r2SCAN run on a-InGaZnO4 model prepared by cooling at 270 K/ps, In atom (with a share of the trapped electrons; neighbours O at 2.12, 2.17, 2.24 and 2.29 Å; nearest metal Zn at 2.60 Å; 1.85 Å from the defect) at an O vacancy (charge 0; the missing O was bonded to 2 In, 1 Ga and 1 Zn; nearest metals Zn at 1.8 Å, In at 1.9 Å, In at 2.7 Å, Ga at 3.3 Å and Ga at 3.5 Å) (remark: a learned potential made the glass; includes a lasting rearrangement of the glass) finished: gain of s electrons in the atom's sphere (relative to the same atom without the defect) = 0.16
r²SCAN ΔSCF on r²SCAN+rVV10 geometries run on clean (111) surface of copper, surface Cu atom (bonded to H and 9 Cu; level with the adsorbate-free surface's top heavy atom; one of 3 alike) beside the adsorbed product of the step EtSH → SEt* + H* (EtSH dissociates at a bond to H), coverage 1.14 per nm² (remark: its lab check passed, but had no case like this; the product may have lower forms) finished: core-level Cu 2p3/2 binding energy (from the Fermi level, calibrated to one measured line) = 932.69 eV, core-level Cu 2p3/2 binding-energy shift (relative to the substrate's own line) = -0.11 eV, initial-state part of the Cu 2p3/2 shift (relative to the substrate's own line) = -0.14 eV, final-state (screening) part of the Cu 2p3/2 shift (relative to the substrate's own line) = 0.03 eV